formula  symmetry  system  method  remark  electron affinity (EA) [eV]
AlGaInN3(100) slab  #12  7.5 Å film  LDA  -  6.60
SSeW  #160  two-dimensional crystal, 2 layers  PBE+D3(BJ)  doubtful  3.26
AlAs2Ga2Sb(100) slab  #44  4.1 Å film  revTPSS  -  3.88
PtSSe  P21/m  sheet, 1 layer  r²SCAN  -  4.45